DFT results

formula & space group & functional & r2SCAN gap with the coupling [eV] \\
\hline
NaAgHfCl$_6$ & P$\bar{3}$1c, trigonal & r2SCAN + SOC & 3.23 \\